Computed values

Within rev-vdW-DF2//r²SCAN+rVV10, HfCl4 adsorbed on a full inhibitor layer of aniline (bound by aniline + OH* → C6H6N* + H2O; 2.7 per nm²), less one molecule per cell, on amorphous MoO<sub>3</sub> surface bearing 4.1 OH groups per square nanometer, a model of the native oxide on Mo metal (1.46 nm² cell) (remark: not checked against measurements; one patch of a glass that a learned potential made) is found to have a molecular ΔE<sub>ads</sub> (negative for binding) of -1.14 eV.
Ethanol adsorbed on amorphous SiO<sub>2</sub> surface with an OH density of 4.1 nm⁻² (1.45 nm² cell) was studied in rev-vdW-DF2//r²SCAN+rVV10 (remark: not checked against measurements; one patch of a glass that a learned potential made; the slab has a lower form), where its molecular ΔE<sub>ads</sub> (negative for binding) equals -0.98 eV.
Within r²SCAN-D4//ωB97X-D3(BJ), the dipolar dissociation (DD) channel e⁻ + GeH<sub>2</sub>(NH<sub>3</sub>) → H⁻ + [GeH(NH<sub>3</sub>)]⁺ + e⁻ (gas phase) (remark: not checked against measurements) is found to have an E<sub>th</sub> (thermochemical, 0 K) of 8.74 eV.
the surface obtained by adsorbing 5.2 HF per nm² on the bare (101) face of anatase TiO<sub>2</sub> (1.16 nm² cell) was studied in r²SCAN+rVV10, where its valence band maximum of the slab relative to vacuum equals -7.85 eV and its conduction band edge position of the slab vs. vacuum equals -5.11 eV.